Simulation summary

When the etch step (*Ge)2GeF2 + F2(g) → (*Ge)GeF3 + *GeF (F2 breaking the Ge-Ge back bond; once the site has reacted with 1 HF) on (2×1)-reconstructed Ge(100) surface with each dimer atom capped by a single H (periodic slab with a lateral area of 1.28 nm²) is calculated with r²SCAN+rVV10 (remark: not checked against measurements), the reaction energy (from the separated reactants to the product) is -6.17 eV and the reaction energy (from the separated reactants to the product, at the best site found) is -6.36 eV.
When the elementary step RhCl(CO)₂* + H* → Rh(CO)₂* + HCl* on Rh(111) is calculated with RPBE//rev-vdW-DF2 (remark: this method puts whole depositions too far uphill), the reaction energy (each species adsorbed separately) is 1.20 eV.
We ran optB88-vdW//r²SCAN+rVV10 on the reaction O-H* + MoOF4 → O-MoF4(OH)* on amorphous HfO₂ with 6.7×10¹⁴ OH/cm² (lateral cell area: 1.19 nm²) (remark: not checked against measurements; one patch of a glass that a learned potential made; other bonds change too) and found that its reaction energy (from the separated reactants to the adsorbed products) is -1.07 eV.
We ran r²SCAN+rVV10 on the reaction [C6H13S]* + HfCl4 → Cl* + [C6H13S]HfCl3* at a full inhibitor layer of hexanethiol (bound by HexSH → C6H13S* + ½ H2; 5.7 per nm²), less one molecule per cell, on clean Ru(0001) (lateral cell area: 1.57 nm²) (remark: not checked against measurements) and found that its reaction energy (from the separated reactants to the adsorbed products) is -1.06 eV and its reaction energy (from the separated reactants to the separated products) is 2.31 eV.
When the reaction SiH2Cl* → SiHCl* + H* on Ni-terminated δ-Ni2Si(100) (axes b < a < c) is calculated with rev-vdW-DF2 (remark: not checked against measurements), the reaction energy (each species adsorbed separately) is 0.29 eV.
When the reaction CHCHCHC* + O* → CCHCHC* + OH* on Mo(110) is calculated with rev-vdW-DF2 (remark: not checked against measurements), the reaction energy (each species adsorbed separately) is 0.81 eV.
We ran rev-vdW-DF2 on the surface reaction Al(CH₃CH(CH₂)CH₃)3Br(ads) → Al(CH₃CH(CH₂)CH₃)2Br(ads) + CH₃CH(CH₂)CH₃(ads) on Al₃Sc(111) with mixed Al/Sc termination (remark: this method puts whole depositions too far uphill) and found that its reaction energy (each species adsorbed separately) is -0.62 eV.
When the reaction between the adsorbates Al(N(CH₃)₂) and H that leaves one Al adatom and surface-bound HN(CH₃)₂ on IrAl(110) terminated by aluminum and iridium is calculated with RPBE//rev-vdW-DF2 (remark: this method puts whole depositions too far uphill), the reaction energy (each species adsorbed separately) is 1.15 eV.
We ran r²SCAN+rVV10//rev-vdW-DF2 on the reaction Ti(N(CH3)2)N* → Ti(N(CH3)2)* + N* on N/Ti-terminated TiN(100) (remark: this method puts whole depositions too far uphill) and found that its reaction energy (each species adsorbed separately) is 3.13 eV.
When the splitting of surface-bound NO into adsorbed nitrogen and oxygen atoms on Ir(111) is calculated with rev-vdW-DF2 (remark: not checked against measurements), the reaction energy (each species adsorbed separately) is -1.04 eV.
When the splitting of adsorbed MoH₂ into adsorbed MoH and one hydrogen adatom on the silicon-terminated (101̄1) plane of hexagonal MoSi₂ is calculated with optB88-vdW//rev-vdW-DF2 (remark: this method puts whole depositions too far uphill; the surface itself rearranges; an adsorbed atom has sunk below the surface), the reaction energy (each species adsorbed separately) is -0.07 eV.
When the reaction MoO(NH2)(OH)* → MoO(NH)(OH)* + H* on Mo/N-terminated β-Mo2N(001) is calculated with RPBE//rev-vdW-DF2 (remark: this method puts whole depositions too far uphill), the reaction energy (each species adsorbed separately) is 0.11 eV.
We ran r²SCAN on r²SCAN+rVV10 geometries on the reaction Si-O + HBr → Si-Br + H-O of one molecule with one Si-O bond in carbon-doped oxide (SiCOH) with two CH3 for every three Si (amorphous Si₂₇C₁₈O₄₅H₅₄ model) (scission of a representative 1.61 Å bond, with 4 O around the attacked silicon and 2 Si subtending 145° at the leaving oxygen) (remark: the same calculation in r2SCAN+rVV10 missed its lab check on reaction energies; the glass is a bond-switching model) and found that its reaction energy (from the free gas and the empty glass, negative if favourable) is 0.88 eV.
When the reaction O-H* + MoOCl4 → O-MoOCl3* + HCl on a-WO₃ surface (4.1 OH nm⁻²) representing the native oxide of tungsten (lateral cell area: 1.46 nm²) is calculated with optB88-vdW//r²SCAN+rVV10 (remark: not checked against measurements; one patch of a glass that a learned potential made), the reaction energy (from the separated reactants to the adsorbed products) is -0.64 eV, the reaction energy (from the separated reactants to the separated products) is -0.45 eV and the desorption energy of the gaseous product is 0.19 eV.
We ran r²SCAN+rVV10 on the reaction MoO2Cl2 → MoO2Cl2* (in which the surface's O-Si bond parts) at a full inhibitor layer of (dimethylamino)trimethylsilane (bound by SiMe3(NMe2) → SiC3H9* + C2H6N*; 0.7 per nm²) on a-SiO₂ in the dried state (surface concentration of free OH: 1.4/nm²) with Si sites that are strained and exposed (lateral cell area: 1.45 nm²) (remark: not checked against measurements; one patch of a glass that a learned potential made; the slab has a lower form) and found that its reaction energy (from the separated reactants to the adsorbed products) is -1.71 eV.
When the reaction Si2H6 → SiH2(SiH3)* + H* (opening one of the surface's Si-Si bonds) on Si(100) (2×1) reconstructed surface with every dimer atom capped by one H (lateral cell area: 1.18 nm²) is calculated with ωB97M-V//r²SCAN+rVV10 (remark: not checked against measurements), the reaction energy (from the separated reactants to the adsorbed products) is -0.45 eV.
We ran r²SCAN+rVV10//rev-vdW-DF2 on surface decomposition of SiBr₂I* to SiBr₂* + I* on the Si termination of Mo₃Si(110) (remark: not checked against measurements) and found that its reaction energy (each species adsorbed separately) is -0.03 eV.
When WO₂I₂(ads) → WOI₂(ads) + O(ads) on Si-terminated tetragonal WSi₂(112) is calculated with r²SCAN+rVV10//rev-vdW-DF2 (remark: this method puts whole depositions too far uphill; the surface itself rearranges), the reaction energy (each species adsorbed separately) is -0.47 eV.
We ran ωB97M-V//r²SCAN+rVV10 on the reaction SiH3* + H* → SiH2* + H2(g) (elimination from an adsorbed fragment; the group's H leaves with the other site's H, and its Si atom bonds to that site) at an atom of a step's edge and the lower terrace's nearest (C-SiH3 and Si-H) on otherwise H-covered 4H-SiC(0001) with bilayer steps (2.62 nm² cell) (remark: not checked against measurements) and found that its reaction energy (to the separated products) is 0.84 eV, its reaction energy (to the adsorbed products, before desorption) is 0.78 eV and its desorption energy of the gaseous product is 0.05 eV.
We ran optB88-vdW//rev-vdW-DF2 on the dissociation of adsorbed CH₃C(O)CHC(CH₂)O into adsorbed CH₃CCHC(CH₂)O and O on the Al/Co-terminated CoAl(110) surface (remark: not checked against measurements) and found that its reaction energy (each species adsorbed separately) is -0.35 eV.
When the reaction Si-H* + Ru(tmm)(CO)3 → Si-Ru(CO)3(tmm·H)* (Ru(tmm)(CO)3 = tricarbonyl(trimethylenemethane)ruthenium) on Si0.5Ge0.5(100)-(2×1), with one H on each dimer atom (1.22 nm² cell) is calculated with r²SCAN+rVV10 (remark: not checked against measurements; one random arrangement of the alloy), the reaction energy (from the separated reactants to the adsorbed products) is -0.84 eV.
When the reaction AlH(iPr-amd)* → Al(iPr-amd)* + H* on Co(0001) (iPr-amd: N,N'-diisopropylacetamidinate) is calculated with RPBE//rev-vdW-DF2 (remark: this method puts whole depositions too far uphill), the reaction energy (each species adsorbed separately) is -2.68 eV.
When the reaction Si-H + HF → Si-F + H2 of one molecule with one Si-H bond in a-Si:H with 10 at.% H (H₁₂Si₁₀₈ model) (for a typical Si–H bond of 1.5 Å, d(Si–H) = 1.50 Å and d(Si–Si) = 2.30, 2.30, 2.36 Å at the attacked Si, departing H coordinated to 1 Si) is calculated with PBE0-D3(BJ) on r²SCAN+rVV10 geometries (remark: the same calculation in r2SCAN+rVV10 missed its lab check on reaction energies; a learned potential made the glass; some cells of the glass have a lower form), the reaction energy (from the free gas and the empty glass, with the by-product removed to the gas, negative if favourable) is -0.79 eV.
We ran rev-vdW-DF2//r²SCAN+rVV10 on the reaction O-H* + MoO2Cl2 → O-MoO2Cl* + HCl at a full inhibitor layer of (dimethylamino)trimethylsilane (bound by SiMe3(NMe2) + H* → SiC3H9* + C2H7N; 3.0 per nm²) on hydroxylated (1̄11) surface of monoclinic ZrO₂, with 4.5 bridging OH groups per nm² (lateral cell area: 1.33 nm²) (remark: not checked against measurements) and found that its reaction energy (from the separated reactants to the separated products) is 0.59 eV.